freestanding (110)-oriented tetragonal ZrO₂ (P42/nmc) thin film with a thickness of 8 cation layers, indexed with a = 3.6 Å, b = 3.6 Å, c = 5.2 Å, coverage of 2 H₂O per 26 Å² on each surface
functional: PBEsol on r2SCAN+rVV10 geometries
remark: not checked against measurements; sensitive to the arrangement of H
absolute value of the vacuum-level discontinuity across the film: 0.00 eV

freestanding (110)-oriented tetragonal Hf₀.₅Zr₀.₅O₂ (P42/nmc) thin film with a thickness of 6 cation layers, 2 NH-for-O substitution(s) per 26 Å² surface cell on each side, layer-by-layer Hf/Zr ordering, indices of the 3.6 × 3.6 × 5.2 Å bulk cell
functional: r2SCAN+rVV10
remark: not checked against measurements; it may have no barrier to the lower form; sensitive to the arrangement of H; only metastable
absolute value of the vacuum-level discontinuity across the film: 0.01 eV
ionisation potential shift relative to the clean slab (measured from the bulk valence band maximum, averaged over the two faces): -2.09 eV

a free-standing (100) film of 6 cation layers cut from monoclinic (P21/c) HfO2, with 2 NH3 taken up on each face per 27 Å² cell
functional: r2SCAN+rVV10
remark: not checked against measurements; sensitive to the arrangement of H
absolute value of the vacuum-level discontinuity across the film: 0.02 eV
ionisation potential shift relative to the clean slab (measured from the bulk valence band maximum, averaged over the two faces): -3.50 eV

a free-standing (112) film of 6 cation layers cut from anatase (I41/amd) TiO2, with 4 H2O taken up on each face per 29 Å² cell
functional: PBEsol on r2SCAN+rVV10 geometries
remark: not checked against measurements; some molecules are loosely bound and turn easily; sensitive to the arrangement of H
absolute value of the vacuum-level discontinuity across the film: 0.00 eV